{"formula": "PtNi5", "sg": "P-6m2", "case": "-0.75% biaxial strain in the (0001) plane", "xc": "HSE06", "remark": "doubtful: the run may have ended in a false, metastable or unconverged electronic or spin state", "net magnetic moment [μB/atom]": 0.8}